DFT results

With RPBE//r2SCAN+rVV10, we obtain for the reaction Hf(acac)* + F* + Sn(acac)2(g) → Hf(acac)2* + SnF(acac)(g) at the added Hf atom (originally bonded to 6 F) on (100) surface of HfF₄ with one extra HfF₄ unit (periodic surface cell, 1.52 nm² in area) (remark: not checked against measurements) a reaction energy of the ligand's uptake of -0.19 eV.

Calculations on an O atom (bonded to 2 Ga and 1 Zn; 2.35 Å from the defect) at an O vacancy holding one H (charge -1; as H on metal; the missing O was bonded to 1 In and 2 Ga; nearest metals Ga at 1.6 Å, In at 2.1 Å, Ga at 2.5 Å, Zn at 3.4 Å and In at 3.5 Å) in underdense amorphous InGaZnO₄ of density 5.53 g/cm³ with LAK on r2SCAN geometries (remark: such values missed their lab check; a learned potential made the glass; metals trap two of the electrons, and in HSE06 such forms are almost never as stable as charge +1; includes a lasting rearrangement of the glass) yield a quadrupole coupling C_Q of ¹⁷O of 4.60 MHz.

With r2SCAN, we obtain for HfO₂:Gd (6.25 cat%) in the monoclinic P21/c phase with compensating V_O on 1.56% of sites (0% biaxial strain relative to the polar phase's (001) plane, lowest-energy orientation for this phase, one Hf₃₀Gd₂O₆₃ SQS cell) (remark: not checked against measurements) a mean static permittivity (at fixed strain) of 17.5, a static permittivity normal to the film (at fixed strain, with its long axis along the film's normal and its twofold axis in the film's plane) of 15.1, a mean optical permittivity of 4.51, a lowest principal static permittivity (at fixed strain) of 14.7, a middle principal static permittivity (at fixed strain) of 18.7 and a highest principal static permittivity (at fixed strain) of 19.1.

With r2SCAN + T-matrix and Boltzmann transport, we obtain for an interstitial H atom in diamond-cubic Ge (space group #227) (charge state +1, free-carrier scattering neglected) (remark: this method missed its lab check on dopants that give free carriers; rough, as an atom is too loosely held to be harmonic) a lattice thermal conductivity at 300 K (1e17 defects/cm³) of 60.4 W/(m K), a lattice thermal conductivity at 300 K (1e18 defects/cm³) of 60.2 W/(m K), a lattice thermal conductivity at 300 K (1e19 defects/cm³) of 59.1 W/(m K), a lattice thermal conductivity at 300 K (1e20 defects/cm³) of 52.3 W/(m K) and a lattice thermal conductivity at 300 K (1e21 defects/cm³) of 35.3 W/(m K).

Calculations on the etch step (*O)3Si(OH) + H2O(g) + NH3(g) → (*O)2Si(OH)2 + *OH + NH3(g) (H2O breaking the Si-O back bond, with NH3 as the proton's relay) on α-cristobalite SiO₂(101) slab terminated by 4.9 single Si–OH groups per nm² of surface (simulation box with 1.63 nm² in-plane area) with HSE06-D3(BJ)//r2SCAN+rVV10 (remark: not checked against measurements) yield a co-adsorption energy of both molecules before reaction (negative if bound) of -1.27 eV, a reaction energy (from the separated reactants to the separated products) of 0.22 eV, a reaction energy (from the separated reactants to the separated products, at the best site found) of -0.05 eV and a reaction energy (from the separated reactants to the adsorbed products, before desorption) of -0.45 eV.

With HSE06-D3//r2SCAN+rVV10, we obtain for B₂H₆ on Si(111) terminated by one H atom per surface Si atom (0.87 intact molecules per nm²) (remark: not checked against measurements) an adsorption energy (negative if bound) of -0.23 eV.

With LAK + Landauer transport, we obtain for the hcp Os(0001) / fcc Ir(111) junction (listed from the bottom up, strained by up to 0.4%, close-packed rows parallel) (remark: the same calculation in r2SCAN missed its lab check; an idealized interface) a specific resistance of 0.359 fΩ m², a mean electron reflection probability (incident from the lower Os) of 28.0 %, a mean electron reflection probability (incident from the upper Ir) of 44.5 % and a Landauer conductance per area of 1.010 ×10¹⁵ S/m².

With harmonic transition-state theory on rev-vdW-DF2, we obtain for the CH₃CH(O)CH₂NCH* → CH₃CH(O)CH₂NC* + H* step on the Ni-terminated δ-Ni₂Si(100) slab (axes b < a < c) (remark: this method missed its lab check on barriers) a log10 of the forward rate constant in s⁻¹ (200 °C) of 4.8, a log10 of the forward rate constant in s⁻¹ (300 °C) of 6.4, a log10 of the forward rate constant in s⁻¹ (400 °C) of 7.5 and a log10 of the backward rate constant in s⁻¹ (300 °C, per site at unit coverages) of 7.0.

With harmonic transition-state theory on RPBE//rev-vdW-DF2, we obtain for the Al(C₂H₅)₂* + Ta(CH₃)₃Cl₂* → Al(C₂H₅)₂Cl* + Ta(CH₃)₃Cl* step on the (110) surface of Al₃Ta with Al termination (remark: an adsorbed state has a lower form, perhaps behind a barrier; a lower minimum lies just before the saddle) a log10 of the forward rate constant in s⁻¹ (200 °C, per site at unit coverages) of 7.3, a log10 of the forward rate constant in s⁻¹ (300 °C, per site at unit coverages) of 7.6 and a log10 of the forward rate constant in s⁻¹ (400 °C, per site at unit coverages) of 7.8.

Calculations on the gas-phase dissociative ionization e⁻ + Rh(allyl)(CO)3 → Rh(allyl)(CO)2 + CO⁺ + 2 e⁻ with ωB97M-V//ωB97X-D3(BJ) (remark: not checked against measurements) yield a thermochemical threshold energy at 0 K of 14.52 eV.

Calculations on N on P's site next to interstitial H in zinc-blende InP (space group F-43m) (in its lowest form at each charge) with HSE06 yield a transition level above the valence band top at a hydrostatic volume change of -1.5% (+1/0) of 1.284 eV, a transition level above the valence band top at -2% biaxial strain in the (001) plane in the most favourable orientation (+1/0) of 1.206 eV, a transition level above the valence band top at -1% strain under uniaxial stress along [110] in the most favourable orientation (+1/0) of 1.233 eV and a transition level above the valence band top at +1% strain under uniaxial stress along [110] in the most favourable orientation (+1/0) of 1.261 eV.

With PBEsol, we obtain for wurtzite GaN with Yb on 33.3% of the cation sites (stress-free, one quasi-random Ga32Yb16N48 cell) (remark: not checked against measurements) an electromechanical coupling kt² of 11.4 %.

Calculations on H transfer from CH₃OH* to Me-amd* to form HMe-amd* and CH₃O* on Ru(101̄1) (HMe-amd: N,N'-dimethylacetamidine, Me-amd: N,N'-dimethylacetamidinate) with rev-vdW-DF2 (remark: not checked against measurements) yield a reaction energy (each species adsorbed separately) of -0.47 eV.

Calculations on an adlayer of CO on Co/Si-terminated CoSi2(110) (1.21 nm² cell) with harmonic free energies on rev-vdW-DF2 (remark: not checked against measurements; rough, and ignores reactions) yield an equilibrium coverage (200 °C, under 10 Pa of CO) of 4.9 per nm², an equilibrium coverage (300 °C, under 10 Pa of CO) of 4.9 per nm² and an equilibrium coverage (400 °C, under 10 Pa of CO) of 4.9 per nm².

With PBEsol + Landauer transport, we obtain for the bcc W(110) / D023 Al3Zr(114) junction (bottom-up sequence, lattice matching 16:2 (surface cells), largest strain 1.6%, in-plane rotation of close-packed rows 15° per successive crystal) (remark: the same calculation in r2SCAN missed its lab check on sharp joins of pure metals; an idealized interface) a specific resistance of 2.44 fΩ m², a mean electron reflection probability (incident from the lower W) of 73.8 %, a mean electron reflection probability (incident from the upper Al3Zr) of 39.8 % and a Landauer conductance per area of 0.2324 ×10¹⁵ S/m².

Calculations on an S atom (bonded to 2 H, and to Al of the surface; donating an H bond to O) of intact adsorbed H2S on clean α-Al₂O₃(0001) surface (θ = 0.73 nm⁻²) with r2SCAN ΔSCF on r2SCAN+rVV10 geometries (remark: not checked against measurements; at best metastable, as a reacted form is lower) yield a core-level S 2p3/2 binding-energy shift (relative to S bonded to 2 H in gaseous H2S) of -0.20 eV, an initial-state part of the S 2p3/2 shift (relative to S bonded to 2 H in gaseous H2S) of 1.32 eV and a final-state (screening) part of the S 2p3/2 shift (relative to S bonded to 2 H in gaseous H2S) of -1.52 eV.